DFT results

| Compound | Space group | Functional | Result |
|---|---|---|---|
| tetragonal GaMnV₄ | P4/mmm | r²SCAN | closest V–V contact distance 2.59 Å; V–Ga nearest-neighbor distance 2.62 Å; V–Mn nearest-neighbor distance 2.66 Å |
| Y5Co19 | R-3m | r²SCAN | closest Co–Co contact distance 2.37 Å; Y–Co nearest-neighbor distance 2.89 Å |
| orthorhombic H₉KRbRe | Pnma | r²SCAN | hull distance 10 meV/atom; cohesive energy Ec 2.83 eV atom⁻¹; density ρ 3.40 g/cc; ΔEf with SOC -0.306 eV atom⁻¹ |
| triclinic Mg₈O₁₆V₅ | P1 | r2SCAN+U shifted to the HSE06 gap | refractive index at 589 nm in a direction 15° from the a axis 1.98; refractive index at 589 nm at 53° to the c axis 2.02; refractive index at 589 nm at 40° to the c axis 2.75 |